amorphous Al₂O₃ surface bearing 7.2 OH groups per nm², reaction C2F3O2* + H2 → CF3COOH + H* at a full inhibitor layer of CF3COOH (bound by CF3COOH + OH* → C2O2F3* + H2O; 3.6 per nm²), 1.11 nm² supercell
functional: r2SCAN+rVV10
remark: one patch of a glass that a learned potential made; the slab has a lower form
length of the new H-Al bond in the product: 1.62 Å